Computed values

An O atom (neighbours Zn at 1.88 Å (which has 4 O), Zn at 2.01 Å (4 O), In at 2.17 Å (4 O), In at 2.38 Å (4 O); 2.62 Å from the defect) at an O vacancy holding one H (charge -1; as H on metal; the missing O was bonded to 1 In, 1 Ga and 2 Zn; nearest metals Ga at 1.9 Å, Zn at 2.1 Å, In at 2.4 Å, Zn at 2.6 Å and In at 3.3 Å) in amorphous oxide with a metal composition of In:Ga:Zn = 1:1:4 was studied in HSE06 ΔSCF on r2SCAN geometries (remark: not checked against measurements; a learned potential made the glass; it may ionize in a larger cell; metals trap two of the electrons, and in HSE06 such forms are almost never as stable as charge +1; without the cell's charged background, about 0.2 eV higher per unit of positive charge), where its ΔEB(O 1s) with respect to the pristine-film O average equals -0.68 eV.
Si(ads) on the Fe2P-type Pd2Si(11-20) surface (Pd termination) (ideal cut, lowest-energy termination) was studied in PBEsol (remark: the same calculation in r2SCAN missed its lab check on pure metals' adatoms; a lower path may exist; no saddle was resolved above the path's highest minimum; the saddle point is unconfirmed; this ideal face wouldn't be stable in equilibrium; the crystal distorts easily, so it may depend on the cell), where its migration energy barrier in the [001] direction equals 0.88 eV, its activation energy Q for [001] diffusion, formation plus migration, at exact stoichiometry and 300 °C equals 1.43 eV, its saddle-point energy for migration along [001] relative to the path's lowest metastable state equals 0.35 eV, its Em (⊥ [001]) equals 1.18 eV and its Ea of diffusion ⊥ [001], formation energy included, stoichiometric crystal at 300 °C equals 1.73 eV.
Within ωB97M-V/C-PCM//B3LYP-D4, Si-C scission in SiF3-CH2NH2 by H3O⁺-mediated hydrolysis in water, modelling a low-k film before or after plasma exposure (3 further explicit waters, etchant at 1 mol/L, associative path) (remark: this method missed its lab check) is found to have a free energy of activation ΔG_act (25 °C, max. rise from reactants or any prior minimum, even off-path) of 127.3 kJ mol⁻¹ and a base-10 logarithm of the per-bond Eyring rate in s⁻¹ at 25 °C and an etchant concentration of 1 mol L⁻¹ of -9.5.
A C atom (in C2H6N; bonded to 3 H and N; one of 2 alike) of the adsorbed product of the step Hf(NMe2)4 → Hf(NMe2)3* + NMe2* on bare (010) face of beta-Ga2O3 (coverage 0.73 per nm²) was studied in r2SCAN on r2SCAN+rVV10 geometries (remark: the surface is metastable, as it has a lower form; the product may have lower forms), where its ground-state partial charge on C from Bader analysis equals 0.27 e, its Q_Bader of C (final state, incl. core-hole charge) equals -0.80 e, its core-hole-induced increase in the adsorbate's Bader electron count (overestimates CT) equals 0.19 and its range (max − min) of C 1s shifts over like atoms in the initial-state approximation equals 0.10 eV.
Within transition-state theory on r2SCAN+rVV10, the reaction B-C + CH3OH → B-OCH3 + H-C of one molecule with one B-C bond in SiBCN glass (H atomic fraction 8%, model stoichiometry Si28B24N54C8H10) (at one 1.6 Å bond picked as typical, with the attacked B bonded to 2 N and 1 C, and the leaving C to 2 B and 2 Si at angles of 92°, 118° and 121° to the bond) (remark: not checked against measurements; the glass is a bond-switching model; other bonds change too; this glass's gap and easiest reactions may be those of defects; no tunnelling or back reaction) is found to have a log₁₀ of the pseudo-first-order rate constant per bond in s⁻¹, in equilibrium with gas at 1 bar and 400 °C of -14.9 and a log₁₀ of the pseudo-first-order rate constant per bond in s⁻¹, in equilibrium with gas at 1 bar and 900 °C of -7.1.
Within LAK, H_O in the TiN(001)/a-HfO2/TiN(001) stack (1.8 Å from the electrode's outer plane at interface 1, at a site bonded to 2 Hf + 1 Ti, 8.6×10¹³ per cm²) (remark: one site in one model) is found to have a Bader electrons gained by the electrode from the defect of 0.49 and a QTAIM atomic charge of H of -0.67 e.
A C atom (in C2H6In; bonded to 3 H and In; one of 2 alike) of the adsorbed product of the step O-H* + InMe3 → O-InMe2* + CH4 on (111) surface of TiN with a full oxygen overlayer where the next nitrogen layer would lie and hydrogen on every third oxygen atom (coverage 1.08 per nm²) was studied in r2SCAN+rVV10 (remark: an idealized termination; the product may have lower forms), where its C–H bond length equals 1.09 Å, its C–In bond length equals 2.15 Å and its vertical offset Δz from the highest non-H atom of the pre-adsorption surface equals 2.7 Å.
Within PBEsol on r2SCAN+rVV10 geometries, an unsupported (100) nanosheet comprising 6 cationic layers of orthorhombic Pca21-HfO2 (polar axis c, with 1 H2O taken up on each face per 25 Å² cell) (remark: the same calculation in r2SCAN+rVV10 missed its lab check; the bare film is only metastable) is found to have an integral adsorption energy per H2O, starting from the uncovered film (negative for exothermic uptake) of -1.983 eV.
Zr-site Ga (Ga_{Zr}) in monoclinic ZrO2 (charge +1, spin 1, about C1 symmetry, nucleus: Zr with 7 O at 2.06 to 2.27 Å, 3.72 Å from the atom with the most spin) was studied in DD-PBE0 on HSE06 geometries (remark: a lower, rearranged state exists; the isotropic part is numerically unsure by about 3 MHz; the isotropic part lacks core polarization), where its ⁹¹Zr Fermi contact term A_iso equals 6.60 MHz.
the reaction Si2Cl6* → 2 SiCl3* on Co/Si-terminated CoSi(100) precovered with 2.6 Me-amd per nm² (1.56 nm² cell, Me-amd: N,N'-dimethylacetamidinate) was studied in r2SCAN+rVV10//rev-vdW-DF2 (remark: the same calculation in rev-vdW-DF2 missed its lab check on clean surfaces' barriers; the barrier may be too high, as the path starts above the reactants' lowest state; the barrier may be too low, as DFT didn't follow the whole path; the slab's lower magnetic state isn't used), where its activation barrier relative to the adsorbed reactant equals 1.64 eV and its ETS relative to the gas-phase reactant equals 0.16 eV.
Within r2SCAN ΔSCF on HSE06 geometries, an O atom (bonded to 3 Al at 1.75 to 1.89 Å; 2.7 Å from the defect's centre; 2.6 Å into the amorphous Al2O3 from the interface) at an O vacancy with 2 N in place of 2 O beside it (charge +2; 0.6 Å into the amorphous Al2O3 from the interface) in a stack of non-crystalline Al2O3 layer over a non-crystalline InGaZnO4 underlayer (remark: atoms' shifts narrowly missed their lab check; one small model of the interface; includes a wider rearrangement of the stack; an unsure alignment; atoms move off their sites) is found to have a core-level shift (CLS) of O 1s from its mean binding energy inside the pristine (defect-free) amorphous Al2O3 of 0.86 eV.
the short-circuited W(110)/Pca2_1-ZrO2(001)/W(110) heterostructure (8 cation planes thick, bcc W strained to fit the film, abrupt single-domain model, polarization counted from cubic fluorite, with 1/2 O removed and 1/2 F added for each outermost cation at its top interface, at the bottom electrode) was studied in PBEsol with a finer k-mesh on r2SCAN+rVV10 geometries (remark: the same calculation in r2SCAN+rVV10 missed its lab check; includes any change in the interface's bonding), where its n-type SBH difference between polarization states (away from minus toward the electrode) equals -0.34 eV.